Computed values

Formula	Case	Method	Remark	Theoretical intrinsic band gap of the host material [eV]
Si3Ge (P-4m2) with Be on 2.08% of the Si sites (7.5×10²⁰ cm⁻³)	ordered alloy, periodic array of neutral dopants, site beside 2 Si and 2 Ge, at the undoped r2SCAN lattice, site symmetry mm2, no spin-orbit coupling	TASK on r2SCAN geometries	not checked against measurements	0.757